Calculated properties

When diffusion of Ge-site Zr via Ge vacancies in rutile germania (path: the lowest for long-range travel along one line, charge -4) is calculated with GGA-PBEsol (remark: not checked against measurements), the activation energy for migration is 3.01 eV.

We ran RPBE on diffusion of the interstitial H in bulk NiSi2 (remark: the same calculation in r2SCAN missed its lab check) and found that its diffusion barrier is 0.18 eV.

When diffusion of the interstitial N along the coincidence interface of Si-terminated NiSi2(111) with Ti-terminated TiN(111) (7:12 lattice match, 10.9° rotation, strains of -2.8% and -2.8% in TiN) is calculated with r²SCAN (remark: this method missed its lab check; an idealized interface), the Em along [-101] is 1.42 eV, the Em along [1-21] is 1.42 eV, the lowest-direction migration energy relative to bulk is 1.00 eV and the migration barrier in the easiest direction minus the bulk's, plus the segregation energy is -1.28 eV.

When vacancy-mediated K diffusion in cubic ZrN (zirconium mononitride) (Fm-3m) (on the Zr sublattice, in a pair with one Zr vacancy) is calculated with PBEsol on r²SCAN geometries (remark: not checked against measurements; activation energies built on it missed their lab check), the migration barrier in all three dimensions is 4.22 eV and the highest transition-state energy among the impurity hops, referenced to the ground-state impurity–vacancy complex is 2.49 eV.

When vacancy-mediated Sn diffusion in cubic OsAl (Pm-3m) (on the Os sublattice, in a pair with one Os vacancy) is calculated with r²SCAN (remark: not checked against measurements; an upper bound; activation energies built on it missed their lab check), the migration barrier in all three dimensions is 3.13 eV and the highest transition-state energy among the impurity hops, referenced to the ground-state impurity–vacancy complex is 1.73 eV.

We ran GGA-PBEsol on Cr_{i} diffusion in bixbyite indium(III) oxide (Ia-3) (path: the lowest for long-range travel, charge +3) (remark: depends on the cell's size; not checked against measurements) and found that its activation energy for migration is 1.47 eV.

We ran r²SCAN on Ti_{i} diffusion in hexagonal TaB2 (tantalum diboride) (P6/mmm) (remark: not checked against measurements; the ideal crystal is unstable in this method) and found that its migration barrier within the (001) plane is 1.83 eV, its migration barrier in all three dimensions is 1.85 eV, its solution energy at the highest saddle point, relative to bulk Ti is 11.09 eV, its energy cost of the true interstitial over the most stable form, where it replaces a host atom on its site is 0.46 eV and its activation energy for migration as a true interstitial, with no stop on a host atom's site is 1.37 eV.

We ran PBEsol on r²SCAN geometries on Fe_{i} diffusion in hexagonal NbSi2 (niobium disilicide) (P6_222) (remark: not checked against measurements) and found that its Em along [001] is 2.33 eV, its migration barrier in all three dimensions is 2.52 eV and its solution energy at the highest saddle point, relative to bulk Fe is 3.71 eV.

When Mn_{i} diffusion in cubic W (tungsten) (Pm-3n) is calculated with optB86b-vdW on r²SCAN geometries (remark: not checked against measurements; activation energies built on it missed their lab check), the migration barrier in all three dimensions is 0.83 eV.

We ran r²SCAN on vacancy-mediated Ru diffusion in orthorhombic TiSi2 (titanium disilicide) (Cmcm) (substituting for Ti, with an Ti vacancy partner, cell setting a < c < b) (remark: not checked against measurements; an upper bound; activation energies built on it missed their lab check) and found that its Em along [100] is 4.35 eV, its upper-bound migration barrier for diffusion in the (010) plane is 4.87 eV and its highest transition-state energy among the impurity hops, referenced to the ground-state impurity–vacancy complex is 3.62 eV.

When vacancy-mediated Rh diffusion in hexagonal WC (tungsten carbide) (P-6m2) (on the W sublattice, in a pair with one W vacancy) is calculated with optB86b-vdW on r²SCAN geometries (remark: not checked against measurements; activation energies built on it missed their lab check), the migration barrier within the (001) plane is 3.96 eV, the upper-bound activation energy for migration in three dimensions is 4.25 eV and the highest transition-state energy among the impurity hops, referenced to the ground-state impurity–vacancy complex is 3.70 eV.

When vacancy-mediated Mg diffusion in cubic HfN (hafnium mononitride) (Fm-3m) (on the Hf sublattice, in a pair with one Hf vacancy) is calculated with r²SCAN (remark: not checked against measurements; activation energies built on it missed their lab check), the migration barrier in all three dimensions is 4.44 eV and the highest transition-state energy among the impurity hops, referenced to the ground-state impurity–vacancy complex is 2.48 eV.

We ran RPBE on r²SCAN geometries on Rh migration by the vacancy mechanism in Ta2AlC (P63/mmc) (on Al's site, paired with a vacancy of Al) (remark: not checked against measurements; activation energies built on it missed their lab check) and found that its migration barrier within the (001) plane is 0.72 eV and its highest transition-state energy among the impurity hops, referenced to the ground-state impurity–vacancy complex is 0.72 eV.

We ran r²SCAN on vacancy-mediated Bi diffusion in hexagonal V2AlC (vanadium aluminum carbide) (P6_3/mmc) (on the Al sublattice, in a pair with one Al vacancy) (remark: not checked against measurements; activation energies built on it missed their lab check) and found that its migration barrier within the (001) plane is 0.94 eV and its highest transition-state energy among the impurity hops, referenced to the ground-state impurity–vacancy complex is 0.48 eV.

When vacancy-mediated Sb diffusion in hexagonal NbN (niobium mononitride) (P-6m2) (on the N sublattice, in a pair with one N vacancy) is calculated with r²SCAN (remark: not checked against measurements; a structure wasn't relaxed in its final electronic state; activation energies built on it missed their lab check), the migration barrier within the (001) plane is 4.21 eV, the upper-bound activation energy for migration in three dimensions is 5.21 eV and the highest transition-state energy among the impurity hops, referenced to the ground-state impurity–vacancy complex is 4.09 eV.

We ran GGA-PBEsol on diffusion of the interstitial H in bulk IrAl (remark: the same calculation in r2SCAN missed its lab check) and found that its diffusion barrier is 0.56 eV.

We ran r²SCAN on Br_{i} diffusion in c-boron nitride (path: the lowest for long-range travel, charge +1) (remark: not checked against measurements) and found that its activation energy for migration is 5.77 eV, its volume of migration, defined as +∂Em/∂p is 0.9 Å^3, its strain derivative of the migration barrier for biaxial strain in the (001) plane (tensile positive), minimum over orientations is -213 meV/%, its maximum ∂Em/∂ε_biax over orientations, (001) plane, tensile strain positive is 60 meV/%, its lower limit over orientations of the slope of hopping barrier versus tensile strain, uniaxial loading along [110] is -150 meV/% and its maximum strain derivative of the migration barrier over orientations, uniaxial stress along [110] (tensile strain positive) is 179 meV/%.

When diffusion of the pair of substitutional Zn and a vacancy on Ni sites along the Σ3 (112)[1-10] symmetric tilt grain boundary in CsCl-type NiAl is calculated with RPBE (remark: not checked against measurements; a path might leave an antisite behind; a lower path may exist), the Em along [1-10] is 2.15 eV, the Em along [11-1] is 2.71 eV, the lowest-direction migration energy relative to bulk is -0.27 eV and the migration barrier in the easiest direction minus the bulk's, plus the segregation energy is -0.73 eV.

When diffusion of the pair of substitutional S and a vacancy on Ru sites along the coincidence interface of RuAl(110) with Ta-terminated WC-type TaN(0001) (6:10 lattice match, 24.7° rotation, strains of 1.6% and -0.5% in TaN) is calculated with r²SCAN (remark: this method missed its lab check; an idealized interface), the Em along [001] is 3.84 eV and the Em along [1-10] is 3.84 eV.

We ran r²SCAN on Pt_{i} diffusion in tetragonal Nb4N3 (I4/mmm) (remark: not checked against measurements) and found that its migration barrier within the (001) plane is 3.31 eV, its upper-bound activation energy for migration in three dimensions is 3.96 eV and its solution energy at the highest saddle point, relative to bulk Pt is 7.20 eV.

We ran PBEsol on r²SCAN geometries on Na migration by the interstitial mechanism in NbB2 (P6/mmm) (remark: not checked against measurements) and found that its migration barrier within the (001) plane is 0.81 eV, its migration barrier in all three dimensions is 1.61 eV, its solution energy at the highest saddle point, relative to bulk Na is 12.53 eV, its energy cost of the true interstitial over the most stable form, where it replaces a host atom on its site is 0.45 eV and its activation energy for migration as a true interstitial, with no stop on a host atom's site is 0.36 eV.

When Ti_{i} diffusion in trigonal Ta2C (tantalum hemicarbide) (P-3m1) is calculated with HSE06 on r²SCAN geometries (remark: not checked against measurements; a lower, disordered structure isn't counted; a hybrid on so coarse a k-mesh is unreliable in a metal), the migration barrier within the (001) plane is 2.46 eV.

We ran r²SCAN on vacancy-mediated vanadium diffusion in cubic RhAl (rhodium aluminide) (Pm-3m) (on the Al sublattice, in a pair with one Al vacancy) (remark: not checked against measurements; activation energies built on it missed their lab check) and found that its migration barrier in all three dimensions is 2.80 eV and its highest transition-state energy among the impurity hops, referenced to the ground-state impurity–vacancy complex is 2.80 eV.

We ran HSE on Al migration by the vacancy mechanism in 3C-SiC (F-43m) (path: the lowest for long-range travel, on Si's site, paired with a vacancy of Si, charge -1) (remark: a change of spin could lower the barrier; the pair may not be bound; not checked against measurements) and found that its activation energy for migration is 5.35 eV, its volume of migration, defined as +∂Em/∂p is 11.6 Å^3, its strain derivative of the migration barrier for biaxial strain in the (001) plane (tensile positive), minimum over orientations is -352 meV/%, its maximum ∂Em/∂ε_biax over orientations, (001) plane, tensile strain positive is 29 meV/%, its lower limit over orientations of the slope of hopping barrier versus tensile strain, uniaxial loading along [110] is -192 meV/% and its maximum strain derivative of the migration barrier over orientations, uniaxial stress along [110] (tensile strain positive) is 46 meV/%.

When V migration by the interstitial mechanism in zinc-blende GaP (F-43m) (path: the lowest for long-range travel, charge 0) is calculated with HSE (remark: not checked against measurements), the activation energy for migration is 0.81 eV, the volume of migration, defined as +∂Em/∂p is 8.8 Å^3, the dE_m/dε for in-plane biaxial strain, (001) plane (ε > 0 in tension) is -55 meV/%, the lower limit over orientations of the slope of hopping barrier versus tensile strain, uniaxial loading along [110] is -43 meV/% and the maximum strain derivative of the migration barrier over orientations, uniaxial stress along [110] (tensile strain positive) is -11 meV/%.

We ran r²SCAN on Ti_{i} diffusion in cubic scandia (path: the lowest for long-range travel, charge +2) (remark: not checked against measurements) and found that its activation energy for migration is 2.13 eV and its volume of migration, defined as +∂Em/∂p is 2.4 Å^3.

When diffusion of the O interstitial or interstitialcy along the (10-13) twin boundary in WC-type TaN is calculated with r²SCAN (remark: not checked against measurements), the Em along [1-210] is 1.91 eV, the Em along [30-3-2] is 4.82 eV, the lowest-direction migration energy relative to bulk is -2.34 eV and the migration barrier in the easiest direction minus the bulk's, plus the segregation energy is -5.62 eV.

When Rh_{i} diffusion in hexagonal Ti3SiC2 (titanium silicocarbide) (P6_3/mmc) is calculated with optB86b-vdW on r²SCAN geometries (remark: not checked against measurements), the migration barrier within the (001) plane is 0.37 eV, the upper-bound activation energy for migration in three dimensions is 8.16 eV and the solution energy at the highest saddle point, relative to bulk Rh is 0.66 eV.

When Mn_{i} diffusion in hexagonal HfB2 (hafnium diboride) (P6/mmm) is calculated with RPBE on r²SCAN geometries (remark: not checked against measurements), the migration barrier within the (001) plane is 1.85 eV, the migration barrier in all three dimensions is 2.18 eV, the energy cost of the true interstitial over the most stable form, where it replaces a host atom on its site is 1.21 eV and the activation energy for migration as a true interstitial, with no stop on a host atom's site is 0.64 eV.

We ran RPBE on r²SCAN geometries on Li_{i} diffusion in tetragonal Ta4N5 (I4/m) (remark: not checked against measurements; the whole cell distorts, so it may depend on the cell's size; a lower path may be missing) and found that its Em along [001] is 5.09 eV, its upper-bound activation energy for migration in three dimensions is 5.19 eV and its solution energy at the highest saddle point, relative to bulk Li is 4.17 eV.

When Pt_{i} diffusion in cubic HfC (hafnium monocarbide) (Fm-3m) is calculated with RPBE on r²SCAN geometries (remark: not checked against measurements), the migration barrier in all three dimensions is 2.56 eV, the solution energy at the highest saddle point, relative to bulk Pt is 9.22 eV, the energy cost of the true interstitial over the most stable form, where it replaces a host atom on its site is 2.09 eV and the activation energy for migration as a true interstitial, with no stop on a host atom's site is 0.47 eV.

We ran GGA-PBEsol on diffusion of the interstitial C along the Σ3 (112)[1-10] symmetric tilt grain boundary in L12 Al3Sc (remark: not checked against measurements) and found that its Em along [1-10] is 1.39 eV, its Em along [11-1] is 1.91 eV, its lowest-direction migration energy relative to bulk is -0.51 eV and its migration barrier in the easiest direction minus the bulk's, plus the segregation energy is -1.23 eV.